[DFT (LDA)] cubic B4P3N (P-43m, #215): ΔE_f = -0.42 eV per atom
[PET-MAD-S 1.6+D3(BJ) (machine-learned potential)] CuAu-ordered GaP0.5As0.5, ε_biax = +2.25% in the (001) plane, all other strains zero: E(ε) − E(0) = 10.44 meV atom⁻¹, half-trace of the in-plane stress tensor (compression negative) = 3.351 GPa